[harmonic transition-state theory on optB88-vdW//rev-vdW-DF2] formation of adsorbed CH4 from Ti(CH3)* and H*, leaving Ti*, on N/Ti-terminated TiN(100) (remark: the same calculation in rev-vdW-DF2 missed its lab check on barriers; the saddle is only one stage's, and another may be higher; a lower minimum lies just before the saddle; DFT didn't follow the whole path): log10 of the forward reaction rate per site in s⁻¹ at unit coverages and 200 °C = 10.1, log10 of the forward reaction rate per site in s⁻¹ at unit coverages and 300 °C = 10.7, log10 of the forward reaction rate per site in s⁻¹ at unit coverages and 400 °C = 11.1
[harmonic transition-state theory on rev-vdW-DF2] the reaction cyclo[CH2CH2CH2CH2CH2CH2CH2CH]* → cyclo[CH2CH2CH2CH2CH2CH2CHCH]* + H* on Ir(111) (remark: this method missed its lab check on barriers): log10 of the forward rate coefficient in s⁻¹ at 200 °C = 9.7, log10 of the forward rate coefficient in s⁻¹ at 300 °C = 10.3, log10 of the forward rate coefficient in s⁻¹ at 400 °C = 10.8, base-10 logarithm of the per-site reverse rate constant in s⁻¹ at 300 °C and unit coverages = 5.8
[harmonic transition-state theory on RPBE//rev-vdW-DF2] formation of MoO2(NH2)Br* and HBr* from MoO2(HBr)(NH2)Br* on the Mo/N-terminated (001) facet of β-phase Mo2N (remark: the barrier may be far too high, as the path may not begin at the reactant's lowest pose; no saddle, as the path falls straight to the products): log10 of the forward rate coefficient in s⁻¹ at 200 °C = -19.1, log10 of the forward rate coefficient in s⁻¹ at 300 °C = -13.6, log10 of the forward rate coefficient in s⁻¹ at 400 °C = -9.8, base-10 logarithm of the per-site reverse rate constant in s⁻¹ at 300 °C and unit coverages = -13.7
[harmonic transition-state theory on optB88-vdW//rev-vdW-DF2] reaction Ru(PhEt)(chd)* → Ru(PhEt)* + chd* on Ru(10-15), PhEt: ethylbenzene, chd: 1,3-cyclohexadiene (remark: the same calculation in rev-vdW-DF2 missed its lab check on barriers; a bond is so stretched that an adsorbate may be little more than its pieces): log10 of the forward rate coefficient in s⁻¹ at 200 °C = 7.7, log10 of the forward rate coefficient in s⁻¹ at 300 °C = 8.7, log10 of the forward rate coefficient in s⁻¹ at 400 °C = 9.4
[harmonic transition-state theory on rev-vdW-DF2] ring opening of adsorbed cyclo[CCCHCHCH] to adsorbed CCHCHCHC on the mixed Al/Ir-terminated IrAl(110) surface (remark: this method missed its lab check on barriers; the barrier may be too low, as DFT didn't follow the whole path): log10 of the forward rate coefficient in s⁻¹ at 200 °C = 4.7, log10 of the forward rate coefficient in s⁻¹ at 300 °C = 6.2, log10 of the forward rate coefficient in s⁻¹ at 400 °C = 7.2, log10 of the reverse rate constant in s⁻¹ at 300 °C = 3.2
[harmonic transition-state theory on optB88-vdW//rev-vdW-DF2] elementary step CCHN* → CHC* + N* at the Al/Ni-terminated (110) surface of NiAl (remark: the same calculation in rev-vdW-DF2 missed its lab check on barriers): log10 of the forward rate coefficient in s⁻¹ at 200 °C = 0.4, log10 of the forward rate coefficient in s⁻¹ at 300 °C = 2.7, log10 of the forward rate coefficient in s⁻¹ at 400 °C = 4.4, base-10 logarithm of the per-site reverse rate constant in s⁻¹ at 300 °C and unit coverages = 0.8
[harmonic transition-state theory on r2SCAN+rVV10//rev-vdW-DF2] *CH3C → *CH2C + *H on RuAl(100) (Al-terminated) (remark: the same calculation in rev-vdW-DF2 missed its lab check on barriers): log10 of the forward rate coefficient in s⁻¹ at 200 °C = 5.7, log10 of the forward rate coefficient in s⁻¹ at 300 °C = 6.9, log10 of the forward rate coefficient in s⁻¹ at 400 °C = 7.8, base-10 logarithm of the per-site reverse rate constant in s⁻¹ at 300 °C and unit coverages = 8.1
[harmonic transition-state theory on rev-vdW-DF2] the reaction CH3NHCH2CH* → CH3NCH2CH* + H* on Ni/Si-terminated NiSi(111) (remark: this method missed its lab check on barriers; the surface itself rearranges; the barrier may be far too high, as the path may not begin at the reactant's lowest pose): log10 of the forward rate coefficient in s⁻¹ at 200 °C = 4.9, log10 of the forward rate coefficient in s⁻¹ at 300 °C = 6.3, log10 of the forward rate coefficient in s⁻¹ at 400 °C = 7.3, base-10 logarithm of the per-site reverse rate constant in s⁻¹ at 300 °C and unit coverages = 0.6
[harmonic transition-state theory on rev-vdW-DF2] dissociation of adsorbed CH2CC into adsorbed CHCC and H on Cu(111) (remark: this method missed its lab check on barriers): log10 of the forward rate coefficient in s⁻¹ at 200 °C = -0.6, log10 of the forward rate coefficient in s⁻¹ at 300 °C = 1.7, log10 of the forward rate coefficient in s⁻¹ at 400 °C = 3.4, base-10 logarithm of the per-site reverse rate constant in s⁻¹ at 300 °C and unit coverages = 7.4
[harmonic transition-state theory on r2SCAN+rVV10//rev-vdW-DF2] the reaction cyclo[C(CH2CH3)(SiH2)CHCHCHCH]* → (EtCp)* + SiH2* on Si-terminated NiSi2(111) (remark: the same calculation in rev-vdW-DF2 missed its lab check on barriers): log10 of the forward rate coefficient in s⁻¹ at 200 °C = 1.7, log10 of the forward rate coefficient in s⁻¹ at 300 °C = 3.7, log10 of the forward rate coefficient in s⁻¹ at 400 °C = 5.1, base-10 logarithm of the per-site reverse rate constant in s⁻¹ at 300 °C and unit coverages = 1.4
[harmonic transition-state theory on RPBE//rev-vdW-DF2] dissociation of adsorbed HCOOH into adsorbed HCOO and H on Ni(111): log10 of the forward rate coefficient in s⁻¹ at 200 °C = 9.9, log10 of the forward rate coefficient in s⁻¹ at 300 °C = 10.5, log10 of the forward rate coefficient in s⁻¹ at 400 °C = 10.9, base-10 logarithm of the per-site reverse rate constant in s⁻¹ at 300 °C and unit coverages = 6.0, log10 of the reactive sticking probability at 300 °C = -5.7
[harmonic transition-state theory on r2SCAN+rVV10//rev-vdW-DF2] Ta(NH2)F2(ads) → Ta(NH)F2(ads) + H(ads) on ε-TaN(10-11) (N termination) (remark: the same calculation in rev-vdW-DF2 missed its lab check on barriers): log10 of the forward rate coefficient in s⁻¹ at 200 °C = 1.9, log10 of the forward rate coefficient in s⁻¹ at 300 °C = 3.8, log10 of the forward rate coefficient in s⁻¹ at 400 °C = 5.2, base-10 logarithm of the per-site reverse rate constant in s⁻¹ at 300 °C and unit coverages = -6.8
[harmonic transition-state theory on optB88-vdW//rev-vdW-DF2] the reaction CH3NH2* → CH3* + NH2* on Si-terminated TiSi(210) (axes b < c < a) (remark: the same calculation in rev-vdW-DF2 missed its lab check on barriers): log10 of the forward rate coefficient in s⁻¹ at 200 °C = -8.7, log10 of the forward rate coefficient in s⁻¹ at 300 °C = -5.0, log10 of the forward rate coefficient in s⁻¹ at 400 °C = -2.4, base-10 logarithm of the per-site reverse rate constant in s⁻¹ at 300 °C and unit coverages = -4.5, log10 of the reactive sticking probability at 300 °C = -9.8
[harmonic transition-state theory on rev-vdW-DF2] dissociation of adsorbed CH3NHCCH2 into adsorbed CH2CNHCH2 and H on Co(0001) (remark: this method missed its lab check on barriers): log10 of the forward rate coefficient in s⁻¹ at 200 °C = 4.8, log10 of the forward rate coefficient in s⁻¹ at 300 °C = 6.2, log10 of the forward rate coefficient in s⁻¹ at 400 °C = 7.2, base-10 logarithm of the per-site reverse rate constant in s⁻¹ at 300 °C and unit coverages = 5.2
[harmonic transition-state theory on r2SCAN+rVV10//rev-vdW-DF2] reaction Mo(C6H6)* → Mo(cyclo[CCHCHCHCHCH])* + H* on Si-terminated Mo3Si(110) (remark: the same calculation in rev-vdW-DF2 missed its lab check on barriers): log10 of the forward rate coefficient in s⁻¹ at 200 °C = -4.6, log10 of the forward rate coefficient in s⁻¹ at 300 °C = -1.6, log10 of the forward rate coefficient in s⁻¹ at 400 °C = 0.5, base-10 logarithm of the per-site reverse rate constant in s⁻¹ at 300 °C and unit coverages = 3.1
[harmonic transition-state theory on RPBE//rev-vdW-DF2] Ti(CH3)Cl3* → TiCl3* + CH3* reaction on aluminum-terminated γ-TiAl(110): log10 of the forward rate coefficient in s⁻¹ at 200 °C = 7.1, log10 of the forward rate coefficient in s⁻¹ at 300 °C = 8.3, log10 of the forward rate coefficient in s⁻¹ at 400 °C = 9.2, log10 of the reactive sticking probability at 300 °C = -1.1